First-principles data

Formula; Symmetry; System; Functional; Remark; Substitutional energy [eV]
ordered W₀.₅Mo₀.₅Al₅; P312, trigonal; point defect Ga_Al (site 4 of 5), site fraction 1/30; rSCAN; doubtful: it includes the strain energy of another functional's geometry; 0.44
CTa; P6₃mc, hexagonal; point defect N_C (site 1 of 2), site fraction 1/16; PBEsol; doubtful: it includes the strain energy of another functional's geometry; -2.01
In; Im3̄m, cubic; point defect Ag_In, site fraction 1/32; PBE; doubtful; -0.03
Cu₄Ga₃InO₈; P2/m, monoclinic; point defect Hg_Cu (site 1 of 2), site fraction 1/8; r²SCAN+D3(BJ); -; 1.71
B1 CdS; -; point defect Au_Cd, site fraction 1/16; SevenNet-l3i5 (machine-learned potential); -; 1.49
MoSe₄Ti; P6̄m2, hexagonal; point defect In_Mo, site fraction 1/4; LDA; doubtful: it includes the strain energy of another functional's geometry; 3.93
BaMn2Sb2; I4/mmm; Sr substituting for Ba, 1 in 5; PBEsol; -; 0.34
AlGa₅Sb₆; P1, triclinic; point defect In_Ga (site 5 of 5), site fraction 1/10; PET-OMat-S (machine-learned potential); -; 0.18
AlN₆Sc₅; C2/m, monoclinic; point defect C_N (next to 6 Sc), site fraction 1/12; PBE; -; 3.79
ordered AlP₀.₅As₀.₅; R3m, rhombohedral; point defect Te_As, site fraction 1/7; MACE-MPA-0+D3(BJ) (machine-learned potential); -; 0.29
hexagonal SZn; -; point defect Br_S, site fraction 1/18; LDA; doubtful: it includes the strain energy of another functional's geometry; 2.12
MoSeTe; P6̄m2, hexagonal; point defect Sb_Te, site fraction 1/8; rVV10; -; 0.99
ordered In₀.₅Al₀.₅P; P4̄m2, tetragonal; point defect Sn_Al, site fraction 1/8; PBE+D3(BJ); doubtful: it includes the strain energy of another functional's geometry; 1.99
Li₂O₅Si₂; P2, monoclinic; Si-site vanadium, site fraction 1/8; PBE; -; 1.80
Rb; Im-3m; Ba substituting for Rb, 1 in 32; PBEsol; -; 0.60
CN₂Ti₃; P3̄m1, trigonal; point defect Sn_Ti (next to 3 C and 3 N), site fraction 1/12; TPSS; doubtful: it includes the strain energy of another functional's geometry; 6.21